Task: estimate the RPBE on r²SCAN geometries result for substitutional As on the Rh site at the maximum of the generalized stacking fault energy (GSFE) curve for 1/6[11-2] slip on the (111) plane in Rh (space group Fm-3m) (remark: not checked against measurements).
Answer: ΔE_seg (site adjacent to the fault plane, nearest position, negative = segregation favored) -0.225 eV

Task: estimate the HSE06 on r²SCAN geometries (VASP) result for silicon at a substitutional germanium site at the extrinsic stacking fault on the (111) plane in Ge (space group Fd-3m) (q = 0) (remark: not checked against measurements).
Answer: ΔE_seg (site adjacent to the fault plane, nearest position, negative = segregation favored) -0.008 eV

Task: estimate the r2SCAN meta-GGA result for substitutional Au on the Mo site at the maximum of the generalized stacking fault energy (GSFE) curve for 1/2[1-11] slip on the (110) plane in Mo (space group Im-3m) (remark: not checked against measurements).
Answer: ΔE_seg (site adjacent to the fault plane, nearest position, negative = segregation favored) -1.028 eV and change in fault energy per 1% of sites, estimated for a dilute random solid solution -52.6 mJ/m²

Task: estimate the BEEF-vdW on rescaled rev-vdW-DF2 geometries result for Si-terminated IrSi(011) with one Ir atom 0.6 Å below the surface replaced by In (shortest axis b, longest axis c, indium relaxes out of the lattice site) (remark: the same calculation in rev-vdW-DF2 missed its lab check on pure metals; reference state: a whole plane shifted sideways, so it may depend on the slab's size).
Answer: E_seg (vs. equivalent site 3.5 Å deep, negative when this site is preferred) -1.48 eV

Task: estimate the r2SCAN meta-GGA result for Cu on Al's site at the top of the slip by [001] on (110) in RuAl (space group Pm-3m) (remark: not checked against measurements; this method probably overstates the magnetism; the straight path's top, though a path that relaxes sideways is lower).
Answer: ΔE_seg (site adjacent to the fault plane, nearest position, negative = segregation favored) 0.344 eV and E_seg at the most stable site near the fault, negative for binding 0.012 eV

Q: What does BEEF-vdW on rescaled rev-vdW-DF2 geometries give for As in place of one Ni atom 1.4 Å below the Al-terminated NiAl(100) surface (remark: the same calculation in rev-vdW-DF2 missed its lab check on pure metals; metastable, as the impurity lies over 1 eV lower away from the site)?
A: The E_seg (vs. equivalent site 4.3 Å deep, negative when this site is preferred) is -0.36 eV.

Task: estimate the RPBE on r²SCAN geometries result for magnesium on an aluminum site at an antiphase domain boundary lying on (110) in RhAl (space group Pm-3m) (R = 1/2[1-11], after in-plane sliding away from the ideal structure) (remark: not checked against measurements).
Answer: ΔE_seg (site adjacent to the fault plane, nearest position, negative = segregation favored) 0.395 eV and E_seg at the most stable site near the fault, negative for binding 0.184 eV

Q: What does PBEsol on r²SCAN geometries give for substitutional Ru on the Cu site at the maximum of the generalized stacking fault energy (GSFE) curve for 1/2[1-10] slip on the (110) plane in Cu (space group Fm-3m) (remark: not checked against measurements)?
A: The ΔE_seg (site adjacent to the fault plane, nearest position, negative = segregation favored) is 0.243 eV and the E_seg at the most stable site near the fault, negative for binding is 0.014 eV.

Task: estimate the HSE06 on r²SCAN geometries result for selenium on a phosphorus site at an antiphase domain boundary lying on (110) in InP (space group F-43m) (with an in-plane translation away from the ideal structure, q = +1) (remark: not checked against measurements).
Answer: ΔE_seg (site adjacent to the fault plane, nearest position, negative = segregation favored) 0.566 eV and E_seg at the most stable site near the fault, negative for binding -0.024 eV

Task: estimate the r2SCAN meta-GGA result for gallium on a rhenium site at an I2-type (0001) stacking fault in Re (space group P6_3/mmc) (remark: not checked against measurements; the reference site may not be converged).
Answer: ΔE_seg (site adjacent to the fault plane, nearest position, negative = segregation favored) 0.177 eV and E_seg at the most stable site near the fault, negative for binding -0.002 eV

Q: What does PBEsol on r²SCAN geometries give for As_C at a single Shockley stacking fault (1SSF) of type (4,2) on (0001) in SiC (space group P6_3mc) (6H stacking, Zhdanov indices ordered towards the Si face, total charge +1 e) (remark: not checked against measurements)?
A: The dopant segregation energy at the site closest to the fault plane, taken from the side of the polar fault with the lower dopant energy, negative values meaning segregation is favored is 0.100 eV and the minimum segregation energy over sites near the planar fault, for the side of the polar fault on which the defect has the lower energy, negative if bound to the fault is -0.020 eV.

Q: What does r2SCAN meta-GGA give for Pb on Al's site at the top of the slip by 1/6[11-2] on (111) in Al (space group Fm-3m) (remark: not checked against measurements)?
A: The ΔE_seg (site adjacent to the fault plane, nearest position, negative = segregation favored) is -0.219 eV and the change in fault energy per 1% of sites, estimated for a dilute random solid solution is -12.3 mJ/m².